Relaxed structures from a DFT study of a Ga vacancy near the interface of Al2O3 on Ga-terminated GaAs(001)

They can include metastable forms and reference structures, such as a clean host or a free molecule. Learned potentials proposed many of the starting structures, and made any amorphous part.

A periodic cell (Al112As96Ga111H4O190, charge -2, net moment 1 μB), relaxed in HSE06:
513
Lattice="11.3358 11.3358 0 -11.3358 11.3358 0 -0.0466 0.1965 31.2178" pbc="T T T"
Ga -2.676 8.694 0.147
O 1.707 4.061 0.21
Ga 8.661 8.692 0.159
Ga -8.774 8.831 0.218
Ga 2.563 8.818 0.221
Ga -3.185 14.087 0.241
O 1.712 15.411 0.244
Ga 0.13 11.249 0.313
Ga -11.206 11.261 0.316
Ga 8.156 14.09 0.266
Ga -5.545 16.849 0.298
Ga 5.792 16.853 0.337
Ga -6.089 11.815 0.459
Ga 5.253 11.809 0.488
Ga 2.855 2.905 0.947
Ga 2.853 14.24 0.972
As -1.522 4.298 1.384
As -1.532 15.63 1.378
As 1.251 7.152 1.467
As -4.267 7.274 1.494
As 7.061 7.266 1.484
As 1.251 18.494 1.462
As -7.242 10.065 1.693
As -1.448 10.05 1.734
As 4.091 10.055 1.702
As 9.892 10.055 1.737
As 4.36 4.446 1.932
As -9.992 12.674 1.915
As 1.336 12.667 1.917
As -4.387 12.802 1.856
As 6.954 12.802 1.876
As 4.359 15.78 1.955
Ga -2.869 5.747 2.923
Ga -2.876 17.08 2.919
Ga -0.113 2.973 2.99
Ga 2.692 5.849 3.031
Ga -5.728 8.621 3
Ga 5.61 8.612 3.002
Ga -0.12 14.308 2.986
Ga 2.688 17.194 3.031
Ga -0.039 8.534 3.055
Ga -0.036 19.873 3.054
Ga -2.893 11.388 3.182
Ga 8.451 11.385 3.192
Ga -8.544 11.356 3.3
Ga 2.787 11.352 3.304
Ga -5.643 14.311 3.317
Ga 5.697 14.31 3.332
As 1.332 4.357 4.448
As 1.327 15.695 4.441
As -1.482 18.465 4.443
As -1.488 1.569 4.503
As -1.481 7.128 4.45
As -7.173 7.239 4.456
As 4.164 7.232 4.458
As -4.335 9.97 4.529
As 7.003 9.965 4.529
As -1.495 12.903 4.5
As -4.197 4.439 4.567
As 1.324 9.924 4.585
As -7.127 12.855 4.614
As 4.208 12.852 4.616
As -4.203 15.771 4.563
As 1.329 21.265 4.582
Ga -0.068 0.11 5.915
Ga 2.742 2.959 5.944
Ga -5.739 5.817 5.894
Ga -0.057 5.757 5.916
Ga 5.597 5.811 5.899
Ga -2.886 8.547 5.913
Ga 8.455 8.547 5.914
Ga -0.076 11.443 5.913
Ga 2.743 14.3 5.935
Ga -0.058 17.096 5.91
Ga -2.853 2.961 5.981
Ga -8.541 8.588 5.985
Ga 2.793 8.583 5.985
Ga -5.702 11.425 5.99
Ga 5.638 11.424 5.989
Ga -2.858 14.295 5.98
As 4.199 4.376 7.326
As -1.48 10.005 7.323
As 9.862 10.009 7.319
As 1.35 12.848 7.342
As 4.199 15.717 7.319
As 1.347 1.511 7.356
As -1.442 4.358 7.384
As -4.321 7.183 7.36
As 1.362 7.162 7.362
As 7.019 7.182 7.357
As -7.136 10.019 7.387
As 4.203 10.017 7.381
As -4.287 12.87 7.373
As 7.054 12.87 7.369
As -1.443 15.698 7.377
As 1.359 18.504 7.358
Ga -0.057 2.921 8.803
Ga -2.897 5.76 8.784
Ga 2.799 5.773 8.782
Ga -5.713 8.61 8.802
Ga -0.048 8.611 8.776
Ga 5.63 8.614 8.797
Ga -8.559 11.439 8.799
Ga -2.868 11.428 8.767
Ga 2.782 11.443 8.784
Ga 8.482 11.438 8.768
Ga -5.732 14.288 8.778
Ga -0.046 14.262 8.783
Ga 5.609 14.295 8.768
Ga -2.889 17.102 8.784
Ga 2.801 17.118 8.774
Ga -0.043 19.958 8.778
As 1.385 4.343 10.164
As -7.147 7.213 10.213
As -1.478 7.192 10.181
As 4.201 7.209 10.201
As -9.965 10.024 10.231
As -4.285 10.035 10.188
As 1.379 10.02 10.213
As 7.064 10.04 10.175
As -1.448 12.827 10.194
As 9.875 12.831 10.222
As -7.135 12.861 10.195
As 4.211 12.86 10.18
As -4.299 15.686 10.209
As 1.385 15.688 10.154
As 7.029 15.685 10.214
As -1.482 18.547 10.179
Ga 2.757 2.927 11.611
Ga -5.713 5.809 11.624
Ga -0.032 5.762 11.569
Ga 5.636 5.815 11.621
Ga -2.883 8.614 11.616
Ga 8.465 8.647 11.631
Ga -5.703 11.439 11.616
Ga 5.667 11.457 11.602
Ga -2.888 14.22 11.612
Ga 8.424 14.228 11.649
Ga 2.774 14.273 11.581
Ga -0.017 17.133 11.55
Ga -0.023 0.116 11.688
Ga -8.545 8.619 11.696
Ga 2.8 8.614 11.673
Ga -0.023 11.443 11.653
As 4.184 4.374 12.947
As -1.412 15.673 12.919
As -1.406 4.305 12.956
As 1.361 7.146 13.028
As -4.331 7.266 13.05
As 7.015 7.278 13.044
As -1.424 9.98 13.045
As 4.281 10.056 13.031
As 4.162 15.709 12.965
As 1.37 1.573 13.094
As 9.876 10.028 13.075
As -7.11 10.082 13.08
As -4.283 12.808 13.068
As 7.02 12.815 13.108
As 1.399 12.883 13.052
As 1.332 18.504 13.059
Ga -2.836 5.751 14.254
Ga -2.8 17.136 14.256
Ga 2.8 5.729 14.444
Ga 2.908 11.507 14.442
Ga -5.772 14.299 14.358
Ga -0.031 14.344 14.443
Ga 5.522 14.308 14.408
Ga 0.001 8.581 14.497
Ga -2.862 11.324 14.488
Ga -8.502 11.545 14.533
Ga 2.78 17.071 14.451
Ga -0.016 19.994 14.526
Ga -0.138 2.908 14.571
Ga -5.76 8.657 14.574
Ga 5.599 8.661 14.597
Ga 8.556 11.472 14.582
As -4.292 4.415 15.609
As -4.304 15.811 15.564
As -1.442 7.025 15.824
As 1.607 9.961 15.779
As -1.432 12.843 15.796
As -1.461 18.42 15.839
As 1.407 4.342 15.919
As 4.046 7.237 15.87
As -9.76 9.954 15.867
As -7.114 13.043 15.936
As 4.051 18.562 15.87
As 10.076 12.668 16.043
As 4.137 12.995 15.987
As 1.375 15.677 15.97
As -4.2 9.954 16.073
As 7.144 9.995 16.058
Ga 8.349 14.134 16.841
Ga -3.077 14.263 16.89
Ga -5.666 5.821 17.021
Ga 5.675 5.88 17.031
Ga 0.25 11.528 16.976
Ga 5.846 11.733 17.218
Ga -5.455 11.771 17.188
Ga 0.23 5.951 17.344
Ga -3.073 8.002 17.33
Ga 0.188 17.355 17.36
Ga -3.077 19.43 17.361
Ga 2.541 2.832 17.546
Ga 2.407 14.065 17.603
Ga 2.681 8.571 17.684
Ga 2.728 19.872 17.702
O 0.941 7.678 17.914
O -4.28 13.135 17.882
O 6.997 13.122 17.865
O -4.574 7.097 17.952
O 6.715 7.209 17.959
H 5.006 16.142 18.026
H -6.243 16.166 18.042
O 0.956 19.01 17.955
O -9.561 12.66 18.056
O 1.312 12.573 18.189
O -2.586 3.643 18.438
O -0.144 10.406 18.434
O -2.593 15.044 18.465
O -6.876 8.281 18.632
O 0.048 21.775 18.557
O 4.341 8.386 18.654
O -6.39 11.212 18.678
O 4.811 11.219 18.681
Al -0.199 8.695 18.814
Al -0.146 20.122 18.847
O -0.049 5.056 18.937
O -1.877 8.003 18.865
O -0.056 16.419 18.94
O -1.853 19.42 18.867
O 2.913 3.988 18.983
O -8.74 9.922 19.035
O 2.853 15.222 19.001
Al -9.864 11.319 19.077
O 2.342 9.984 19.209
Al 7.558 13.804 19.446
Al -5.45 7.549 19.53
Al -3.748 13.787 19.496
Al 5.862 7.63 19.552
Al 1.143 11.288 19.55
Al -1.283 3.839 19.687
Al -7.096 9.706 19.722
Al -1.281 15.218 19.694
Al 4.042 9.749 19.785
Al 1.406 4.681 20.142
Al -6.069 12.133 20.104
Al 5.238 12.125 20.088
O -4.922 15.125 20.072
O 6.393 15.12 20.062
Al -6.923 15.381 20.082
Al 4.399 15.388 20.09
Al 1.4 16.092 20.145
O 0.338 3.095 20.339
O 4.979 6.074 20.263
O 1.913 6.564 20.296
O -4.359 12.104 20.329
O 6.939 12.073 20.302
O -2.158 13.629 20.298
O 4.946 17.348 20.259
O 1.901 17.937 20.311
O -3.963 6.889 20.423
O -5.207 9.295 20.406
O 9.055 13.709 20.393
O 0.366 14.513 20.366
O -3.929 18.273 20.404
O 6.092 9.297 20.471
Al -2.421 7.671 20.583
O 0 8.57 20.592
Al -2.407 19.106 20.58
O -0.001 19.95 20.643
O -6.954 13.557 20.677
O 4.371 13.56 20.689
Al -4.089 5.177 20.824
O -0.412 11.261 20.789
O -9.396 12.068 20.81
Al -4.094 16.56 20.804
O -2.276 4.917 20.869
O -2.288 16.223 20.877
Al 3.493 6.694 21.044
O 10.876 11.501 21.048
O 1.87 12.222 21.006
Al 3.494 18.044 21.035
O -7.44 8.438 21.133
O -2.573 9.353 21.115
O 8.785 9.451 21.116
O 3.829 8.46 21.153
Al -3.977 10.493 21.193
Al 7.329 10.518 21.236
O -6.965 10.993 21.164
O 4.306 11.02 21.171
O 3.108 4.625 21.281
Al -1.581 12.443 21.349
O 3.071 15.968 21.28
Al 0.603 7.036 21.401
Al 0.585 18.419 21.425
Al 0.75 1.839 21.498
Al 9.586 12.555 21.49
O 0.313 5.268 21.644
Al -0.907 9.776 21.593
Al -0.865 21.235 21.574
Al -7.973 12.487 21.748
Al 0.908 13.54 21.677
O 0.308 16.642 21.666
Al 3.416 12.496 21.798
O -1.433 7.126 22.067
O -1.461 18.476 22.056
Al 5.025 9.247 22.248
Al -6.314 9.292 22.238
O -2.745 11.564 22.235
O 8.447 11.621 22.31
Al -1.327 5.24 22.393
Al -1.35 16.615 22.389
O -4.604 5.201 22.534
O -4.593 16.527 22.519
O -0.565 13.176 22.621
O -0.641 1.956 22.692
O 2.1 2.573 22.699
O -4.843 10.315 22.838
O 2.141 14.085 22.844
O 3.595 6.596 22.89
O 6.444 10.3 22.881
O 3.538 17.894 22.909
Al 2.952 4.25 22.971
O 1.063 7.669 23.008
O -5.304 7.874 23.04
O 6.043 7.855 23.044
Al 2.955 15.813 23.032
O 1.05 19.015 23.039
Al -5.963 6.194 23.32
Al 5.367 6.172 23.298
O -0.582 9.667 23.334
O -4.662 13.425 23.254
O 6.626 13.467 23.304
O -2.323 15.188 23.325
O -0.623 20.987 23.34
O -2.362 3.891 23.382
O -7.37 12.16 23.417
O 3.962 12.181 23.457
Al -4.114 15.116 23.491
Al 7.188 15.145 23.537
O -7.624 9.393 23.587
O 3.713 9.402 23.601
O -6.742 15.664 23.59
O 4.603 15.714 23.626
Al -3.673 11.667 23.748
Al -0.661 7.601 23.811
Al 2.669 7.893 23.759
Al 7.596 11.682 23.825
Al -0.704 18.979 23.806
Al 2.641 19.248 23.8
O -0.687 5.807 24.031
Al -1.505 13.787 23.992
O -0.724 17.177 24.03
Al -1.558 2.484 24.07
Al -4.202 8.853 24.086
Al 7.111 8.863 24.097
O -9.892 11.961 24.235
Al -6.018 12.922 24.236
O 1.473 12.011 24.287
Al 5.287 12.967 24.289
Al -8.279 10.879 24.418
Al 3.061 10.883 24.45
Al 1.452 2.488 24.523
O 2.006 4.328 24.486
Al 0.373 10.65 24.483
Al 0.35 21.948 24.479
O -3.093 10.177 24.577
O 8.194 10.197 24.635
Al 1.517 13.901 24.613
O 2.01 15.778 24.57
O -2.578 7.793 24.696
O -2.589 19.153 24.696
O -2.581 12.72 24.837
O 8.701 12.741 24.897
O -0.221 3.054 25.031
O 1.756 9.682 25.027
O -0.195 14.419 24.959
O 1.756 21.001 25.013
O 5.285 6.244 25.059
O -6.062 6.288 25.078
O -4.54 15.52 25.141
O -4.925 11.817 25.195
O 6.362 11.842 25.243
O 6.768 15.545 25.19
Al -0.499 4.783 25.403
O 2.314 7.142 25.43
Al -6.353 15.756 25.365
Al 4.963 15.798 25.406
Al -0.484 16.141 25.385
Al -1.854 9.359 25.494
O -6.666 13.95 25.485
O 4.618 13.989 25.524
O 2.314 18.511 25.482
Al -1.883 20.709 25.514
O -0.318 8.153 25.561
O -5.232 8.948 25.621
O 6.074 8.937 25.628
O -0.336 19.507 25.576
O -0.739 10.759 25.829
O -0.752 22.102 25.834
Al 2.226 5.401 25.924
O -7.367 11.374 25.899
O 3.953 11.381 25.943
Al 2.222 16.793 26.02
Al 1.339 8.426 26.205
Al 1.315 19.787 26.228
O 1.99 2.246 26.314
O -1.971 5.116 26.342
Al -5.5 7.33 26.339
Al 5.828 7.303 26.315
Al -5.708 10.519 26.345
O -1.962 16.455 26.327
Al 5.612 10.505 26.372
Al -3.562 12.478 26.401
O 1.996 13.626 26.381
Al -2.395 7.087 26.494
Al 7.744 12.489 26.452
Al -2.394 18.423 26.496
O 3.727 4.833 26.604
Al -7.667 13.044 26.552
Al 3.666 13.046 26.605
Al -3.768 4.567 26.731
O 0.63 5.204 26.701
Al -3.754 15.892 26.689
O 3.734 16.215 26.66
O 0.601 16.563 26.736
O -4.017 6.499 26.827
O -4.017 17.822 26.805
O -3.43 14.105 27.031
O -2.461 8.898 27.096
O 7.879 14.116 27.08
O -2.478 20.231 27.113
O -6.735 7.238 27.593
O 4.586 7.212 27.562
Al -0.82 11.065 27.553
Al 10.504 11.076 27.559
O -4.679 11.489 27.597
O 6.645 11.479 27.63
Al 0.834 2.292 27.716
O 2.069 8.986 27.743
O -6.528 9.842 27.827
O -2.284 12.003 27.796
O 9.04 12.009 27.821
Al 0.838 13.616 27.776
O -5.305 15.848 27.784
O 6.03 15.868 27.828
O 2.063 20.348 27.752
O 4.806 9.822 27.852
O -0.687 3.157 27.992
O -1.403 6.9 27.984
O -10.674 11.889 28.015
O 0.674 11.874 28.024
O -0.679 14.484 27.991
O -1.409 18.237 27.991
Al -0.961 5.158 28.091
Al -0.947 16.498 28.08
Al 4.491 5.513 28.222
O -7.014 13.008 28.17
O 4.33 13.002 28.214
Al 4.497 16.881 28.273
Al -2.343 2.655 28.445
Al -7.61 8.549 28.38
Al 3.726 8.515 28.38
Al -2.342 13.987 28.417
O -0.34 9.686 28.517
O -0.348 21.031 28.517
Al -6.512 11.325 28.734
O -2.723 15.839 28.736
O -2.722 4.515 28.764
Al -1.685 8.529 28.752
Al 4.828 11.307 28.762
Al -1.69 19.868 28.76
Al 1.411 10.334 28.904
Al -9.933 10.358 28.903
O 1.84 2.83 29.062
O 3.053 5.335 29.12
O 1.842 14.155 29.119
O 3.037 16.692 29.142
Al 7.68 11.449 29.225
Al -3.655 11.45 29.195
Al -4.396 4.875 29.303
O -8.329 11.292 29.259
O 3.01 11.278 29.279
Al -4.397 16.199 29.264
Al 3.12 13.036 29.527
Al -8.222 13.053 29.486
O 0.096 5.345 29.558
O 0.091 16.671 29.57
O 5.685 6.043 29.707
O -5.654 6.052 29.747
O -2.93 9.838 29.707
O 8.407 9.839 29.724
Al 1.702 4.555 29.755
Al 1.701 15.895 29.788
O -3.057 13.181 29.868
O 8.278 13.183 29.894
O -7.836 8.483 30.057
O 3.492 8.459 30.057
O 5.995 11.447 30.088
O -5.344 11.458 30.058
H -0.571 0.978 30.41
H -0.569 12.303 30.407
O -1.563 7.715 30.457
O -1.562 19.053 30.464
O 1.169 10.14 30.694
O 1.17 21.492 30.692
O -4.439 15.569 30.902
O 6.9 15.575 30.935
O -7.421 13.306 31.014
Ga -0.477 6.251 31.12
O 3.92 13.297 31.05
Ga -0.484 17.586 31.125
